Calculated properties

beryllium mercury telluride BeHg4Te5, (010)-oriented film, roughly 9 angstroms thick, using the ordered phase's crystallographic axes / HSE12 / calculated electronic band gap 1.8 eV
Ti2IrO5 (C2/m), (001) surface, 9.7 Å film / DFT-r2SCAN / conduction band minimum below the vacuum level 3.6 eV